Simulation summary

formula & system & theory & remark & A$_{iso}$(⁵³Cr) [MHz] & ⁵³Cr dipolar hyperfine coupling A$_{dip}$ (A∥ = A$_{iso}$ + 2A_dip) [MHz] \\
\hline
diamond (C) & Cr$_{\mathrm{C}}$ center, charge 0, spin 1, about Td symmetry, nucleus: Cr with 12 C at 1.78 to 2.57 Å, part of the defect and with the most spin & PBEsol on HSE06 geometries & transition-metal guests' couplings missed their lab check; the orbital term is left out, and may be large & 9.66 & 0.00 \\